Computed values

r2SCAN predicts that a neutral Al-on-Ti antisite in TiMo5Al2 (P-4m2) (32-atom cell) has a density of states within about 0.4 eV of the Fermi energy of 0.572 states/eV per atom.

HSE06 predicts that a neutral Al antisite on the Ge site in Al4RhYGe2 (R-3m) (32-atom cell) has a density of states within about 0.4 eV of the Fermi energy of 0.235 states/eV per atom.

r2SCAN predicts that ScAuAl (P-62c) has a density of states within about 0.4 eV of the Fermi energy of 0.425 states/eV per atom.

PBEsol predicts that C on the N site (site 1 of 4) in Al2InN2As (Cm) (1 in 12) has a density of states within about 0.4 eV of the Fermi energy of 0.068 states/eV per atom.

r²SCAN+SOC gives Y substituting for Ta in rock-salt TaC (Fm-3m) (1 in 16) a density of states within about 0.4 eV of the Fermi energy of 0.310 states/eV per atom.

HSE06 gives Sn substituting for Pd (4-fold site) in Pd2Si (P31m) (1 in 18) a density of states within about 0.4 eV of the Fermi energy of 0.190 states/eV per atom.

r2SCAN gives Fe4HfGe2 (P4_2/mnm) a density of states within about 0.4 eV of the Fermi energy of 0.661 states/eV per atom, a spin polarization near the Fermi level of -35.58 % and a max. atomic spin moment m_s of 2.620 Bohr magnetons.

r²SCAN+rVV10 predicts that WOI3 (P4_2/mnm) has a density of states within about 0.4 eV of the Fermi energy of 0.578 states/eV per atom.

GAM gives GaBaSbF (P4/nmm) a density of states within about 0.4 eV of the Fermi energy of 0.191 states/eV per atom.

HISS predicts that Gd on the Ti site (12-fold site) in Ti5Se4 (I4/m) (1 in 15) has a density of states within about 0.4 eV of the Fermi energy of 0.186 states/eV per atom, a spin polarization near the Fermi level of 27.97 %, a net spin magnetisation per cell of 13.82 Bohr magnetons and a max. atomic spin moment m_s of 7.437 Bohr magnetons.

PBEsol predicts that a neutral interstitial H atom in AlCr (P4/nmm) (32-atom cell) has a density of states within about 0.4 eV of the Fermi energy of 0.538 states/eV per atom.

optB86b-vdW gives Au2PdCr (P4/mmm) a density of states within about 0.4 eV of the Fermi energy of 0.697 states/eV per atom, a spin polarization near the Fermi level of 78.48 % and a max. atomic spin moment m_s of 3.611 Bohr magnetons.

HSE12s gives anti-rutile Ti2N a density of states within about 0.4 eV of the Fermi energy of 0.364 states/eV per atom.

HSE06 gives Ba2Ir2BSn2 (C2/m) a density of states within about 0.4 eV of the Fermi energy of 0.310 states/eV per atom.

PBEsol predicts that Fe on the Mo site (site 1 of 2) in Ir2Mo5Nb (P-4m2) (1 in 20) has a density of states within about 0.4 eV of the Fermi energy of 1.038 states/eV per atom, a spin polarization near the Fermi level of -4.20 %, a net spin magnetisation per cell of 1.798 Bohr magnetons and a max. atomic spin moment m_s of 1.963 Bohr magnetons.

PBEsol predicts that a neutral Si vacancy (next to 5 Si, 4 Ti and 1 W) in Ti3WSi8 (C222) (24-atom cell) has a density of states within about 0.4 eV of the Fermi energy of 0.384 states/eV per atom.

optPBE-vdW predicts that a neutral Ag vacancy (site 1 of 3) in Sc6IrAg5 (C2/m) (36-atom cell) has a density of states within about 0.4 eV of the Fermi energy of 0.895 states/eV per atom.

r2SCAN predicts that Al on the Mg site (site 2 of 3) in Mg3Ba2Si4 (C2/m) (8.33% Al) has a density of states within about 0.4 eV of the Fermi energy of 0.277 states/eV per atom.

HISS predicts that LaMgSi2 (I4_1/amd) has a density of states within about 0.4 eV of the Fermi energy of 0.182 states/eV per atom.

r²SCAN+D3(BJ)-ATM predicts that Br on the S site (4-fold site) in V3S4 (P6_3/m) (1 in 16) has a density of states within about 0.4 eV of the Fermi energy of 0.453 states/eV per atom.

rev-vdW-DF2 predicts that neutral interstitial vanadium in CoRuVSi3 (R3m) (24-atom cell) has a density of states within about 0.4 eV of the Fermi energy of 0.498 states/eV per atom.

HSE06 gives a neutral N interstitial in YHf2Zr3N6 (P-1) (36-atom cell) a density of states within about 0.4 eV of the Fermi energy of 0.217 states/eV per atom.

r²SCAN+SOC predicts that In on the Si site in CuAg2SiS4 (I-4) (1 in 4) has a density of states within about 0.4 eV of the Fermi energy of 0.592 states/eV per atom.

PBEsol predicts that a neutral In-on-Al antisite in InAlPSb (P21/m) (32-atom cell) has a density of states within about 0.4 eV of the Fermi energy of 0.326 states/eV per atom.